With DD-PBE0 on HSE06 geometries, we obtain for a defect pair of an Al-for-Mg substitution and a Mg vacancy (Al_Mg–V_Mg) in magnesium monoxide (Fm3̄m) (charge +1, spin 1, about C2v symmetry, nucleus: O with 5 Mg at 2.14 to 2.23 Å, with the most spin, mean of 2 alike) an isotropic ¹⁷O hyperfine coupling a of -26.3 MHz, an axial ¹⁷O hyperfine coupling b (A∥ = a + 2b) of -62.9 MHz, a quadrupole coupling eQVzz/h of ¹⁷O of -16.0 MHz and a net spin on the atom (in its Voronoi cell) of 0.856 electrons.

With transition-state theory with Eckart tunneling on ωB97M-V//ωB97X-D3(BJ), we obtain for the gas-phase abstraction Sb(N(CH3)2)3 + CH3 → Sb(CH3NCH2)(N(CH3)2)2 + CH4 a log10 of the reaction probability per collision (100 °C, high-pressure limit) of -8.0, a log10 of the reaction probability per collision (200 °C, high-pressure limit) of -7.3, a log10 of the reaction probability per collision (300 °C, high-pressure limit) of -6.7 and a log10 of the reaction probability per collision (400 °C, high-pressure limit) of -6.3.

With PBE0-D3(BJ)/SMD//B3LYP-D4 with no outer waters, we obtain for the aqueous conversion of [ReO3(H2PO4)(H2O)2] (distorted octahedral, singlet, ligand bound by 1 phosphoryl O, protonated at phosphoryl O ×2) to [ReO3(H2PO4)(H2O)] (trigonal bipyramidal, singlet, ligand bound by 1 phosphoryl O, protonated at phosphoryl O ×2) (balanced by liquid water; ligand, in any protonation state: phosphate) (remark: not checked against measurements) a standard Gibbs energy change at 25 °C of 6.0 kJ/mol.

Calculations on interstitial O near the interface of amorphous HfO2 on amorphous In3GaZn2O8 (0.8 Å into the amorphous HfO2 from interface 2, bonded to 3 Hf + 1 Zn at charge 0, bonded to 3 Hf + 1 Zn at charge -2) with HSE (remark: one site in one model; this method missed its lab check) yield a transition level above valence band of amorphous In3GaZn2O8 (0/-2) of 1.92 eV, a transition level below conduction band of amorphous In3GaZn2O8 (0/-2) of 0.34 eV, a transition level above valence band of amorphous HfO2 (0/-2) of 1.88 eV and a transition level below conduction band of amorphous HfO2 (0/-2) of 3.67 eV.

Calculations on a bilayer of α-In2Se3-type Al2Te3 (fourfold side down) on α-In2Se3-type Al2Te3 (fourfold side up) in AcBbA AcCbA stacking (registry given bottom first, anions in caps) with HSE06-D3(BJ) on r²SCAN+rVV10 geometries (remark: not checked against measurements; sensitive to the layer spacing, which this method didn't relax) yield an energy relative to AcBbA BaAcB stacking of 139.04 meV per unit cell.

With rev-vdW-DF2//r²SCAN+rVV10, we obtain for the reaction In(Me2amd)* + H(Me2amd)(g) → In(Me2amd)2* + H* (on O) (Me2amd = N,N'-dimethylacetamidinate) at a top In atom (originally bonded to 5 O) on clean In₂O₃(111) surface of the bixbyite phase (cell area 1.78 nm²) (remark: not checked against measurements; a state may be metastable) a reaction energy of the ligand's uptake of -0.08 eV.

With binary-encounter-Bethe (BEB) theory on G0W0 levels//ωB97X-D3(BJ), we obtain for gaseous YCl2(SMe) (name: dichloro(methanethiolato)yttrium) (remark: not checked against measurements) a peak total electron-impact ionization cross section of 18.6 Å² and an electron energy at the peak of the ionization cross section of 66 eV.

Calculations on a 4-atom ruthenium nucleus on the clean GaN(101̄0) surface (no reaction with the surface) with r²SCAN+rVV10 (remark: this method missed its lab check; a larger cell may hold a lower, longer shape; its magnetic state differs between methods) yield an energy of the heaped or upright form less the flat-lying form of 0.40 eV.